First-principles data

La2AlGaS6 in P4/mmm
functional: DFT (PBEsol)
theoretical density: 4.675 g/cm³
average nearest-neighbor distance: 2.508 Å
a-axis length: 4.647 Å
c: 9.325 Å
average distance from the S site to its 2 nearest neighbors: 2.326 Å